| compound | system | theory | remark | quadrupole coupling eQVzz/h of ⁷⁵As [MHz] |
|---|---|---|---|---|
| ZB gallium monoarsenide | F_{As}, charge +1, spin 1/2, about Cs symmetry, nucleus: As with 4 Ga at 2.45 Å, 6.19 Å from the atom with the most spin, mean of 2 alike | PBEsol on HSE06 geometries | this charge is never the stable one; rough, as it's sensitive to the k-mesh | -5.60 |